amorphous-phase HfO$_2$, one H2O molecule, energetically preferred site in one glass model, centered 2.08 Å from the nearest atom of the unperturbed network, closest approach H–O at 1.43 Å / rev-vdW-DF2 on r²SCAN+rVV10 geometries (remark: not checked against measurements; a learned potential made the glass; bonds of the glass change; for the intact gas, which may also react with the glass) / solution energy E$_{sol}$ (gas-phase reference, negative = bound): -0.65 eV
N + Pb system (two neutral atoms in free space), classical trajectories on the repulsive branch of the lowest potential curve found, N impinging on stationary Pb, laboratory impact energy / scalar-relativistic r²SCAN (remark: not checked against measurements) / nuclear contribution to the stopping cross section at 107 eV: 40.4 eV Å² / nuclear contribution to the stopping cross section at 320 eV: 72.3 eV Å² / nuclear contribution to the stopping cross section at 1068 eV: 122 eV Å² / nuclear contribution to the stopping cross section at 3203 eV: 172 eV Å²
elementary step MoF$_6$* + SiH$_3$* → MoF$_5$* + SiH$_3$F* on Si-terminated Mo$_3$Si(110) / optB88-vdW//rev-vdW-DF2 (remark: the same calculation in rev-vdW-DF2 missed its lab check; DFT didn't follow the whole path; further bonds break past the saddle) / E$_a$ relative to separately adsorbed reactants: 0.54 eV
Si$_2$ on Si-terminated C54-TiSi$_2$(111) / rev-vdW-DF2 / net atoms-in-molecules (AIM) charge of the adsorbate: -0.43 e / ΔWF on adsorption, 1.36 nm² per adsorbate: 0.04 eV / largest harmonic frequency of the adsorbed species: 426 cm^-1